{"compound": "Si0.5Ge0.5(100) with all dimers as OH–Si–Ge–H, alternating in orientation along the row", "system": "Al atom (in C2H6Al; bonded to 2 C, and to O of the surface) of the adsorbed product of the step O-H* + AlMe3 → O-AlMe2* + CH4, coverage 0.82 per nm²", "method": "r2SCAN ΔSCF on r2SCAN+rVV10 geometries", "remark": "its lab check passed, but had no case like this; one random arrangement of the alloy; its calibration, in a metal, may not carry over; the product may have lower forms", "core-level Al 2p3/2 binding energy (from the vacuum level of the adsorbate-free surface, calibrated to one measured line) [eV]": 78.61}
{"compound": "rupture of the Ga–O linkage of Ga(OH)2(H2O)-OGa(OH)2(H2O) (a molecular model of Ga2O3) in water on attack by HO2⁻ (whose O–O linkage stays intact)", "system": "3 further explicit waters, etchant at 1 mol/L, a path on which the metal first binds the new group", "method": "LC-ωPBE-D3(BJ)/SMD//B3LYP-D4", "remark": "this method missed its lab check; includes the metal's uptake of water; the metal may hold too few waters; forms with a further bridge, which can be much lower, were left out", "Gibbs energy of the first transition state relative to the separated reactants (Ga-O forms and H transfer, 25 °C) [kJ/mol]": -8.9, "Gibbs energy of the intermediate relative to the separated reactants (with the bond whole and a new group other than water on the metal, 25 °C) [kJ/mol]": -47.2, "Gibbs energy of the second transition state relative to the separated reactants (Ga-O breaks, 25 °C) [kJ/mol]": -11.3}